First-principles data

We ran vdW-DF-C09 on orthorhombic CrZrN₂Cl (F222) (with the lattice vectors of VZrN₂Cl) and found that its magnetic moment per atom is 0.0 μ_B/atom.

We ran DFT-LDA on monoclinic VSn₃S₆Se₂ (P2/m) (+0.8% (001) biaxial strain) and found that its magnetic moment per atom is 0.1 μ_B/atom.